Task: estimate the DFT (r2SCAN) result for SrIrAl (Pbcm).
Answer: plasma frequency 2.97 eV, rms Fermi velocity 4.46 ×10⁵ m/s, resistivity times mean free path 26.2 ×10⁻¹⁶ Ω m², lowest plasma frequency 1.73 eV, highest plasma frequency 3.67 eV and resistivity times mean free path along best axis 19.1 ×10⁻¹⁶ Ω m²

Q: What does r²SCAN+U give for NiAl2TeO6 (C2/c)?
A: The Curie Weiss temperature is 1.1 K.

Task: estimate the DFT (r2SCAN) result for W3GaAl3Ge2 (C2).
Answer: states at the Fermi level 0.26 per eV per atom

Task: estimate the DFT (r2SCAN) result for Hf5Ga2Bi (I4/mcm).
Answer: interband ε2 (3 eV) 13 and interband ε2 (5 eV) 11

Q: What does DFT (r2SCAN) give for NiCu5Zn6 (Cmmm)?
A: The plasma frequency is 8.06 eV, the rms Fermi velocity is 10.5 ×10⁵ m/s, the resistivity times mean free path is 8.13 ×10⁻¹⁶ Ω m², the lowest plasma frequency is 7.84 eV, the highest plasma frequency is 8.22 eV and the resistivity times mean free path along best axis is 7.88 ×10⁻¹⁶ Ω m².

Task: estimate the DFT (r2SCAN) result for Ca2PaScP4 (P2/m).
Answer: energy above hull 26 meV/atom, cohesive energy 5.02 eV/atom, density 4.36 g/cm³ and formation energy with spin-orbit coupling -1.519 eV/atom

Q: What does DFT (r2SCAN) give for La3ZnGa3Ge2 (P-62m)?
A: The electrons per atom (filled shells, Ga 4s) is 1.2, the band centre from the Fermi level (filled shells, Ga 4s) is -6.07 eV, the electrons per atom (filled shells, Ga 4p) is 2.1, the band centre from the Fermi level (filled shells, Ga 4p) is -2.81 eV, the electrons per atom (filled shells, Ge 4s) is 1.3 and the band centre from the Fermi level (filled shells, Ge 4s) is -8.23 eV.

Q: What does DFT (r2SCAN) give for Sc5TiAl3 (P63/mcm)?
A: The electrons per atom (filled shells, Sc 3d) is 1.9, the band centre from the Fermi level (filled shells, Sc 3d) is -1.36 eV, the electrons per atom (filled shells, Ti 3d) is 2.8, the band centre from the Fermi level (filled shells, Ti 3d) is -1.06 eV, the electrons per atom (filled shells, Al 3p) is 2.8 and the band centre from the Fermi level (filled shells, Al 3p) is -1.87 eV.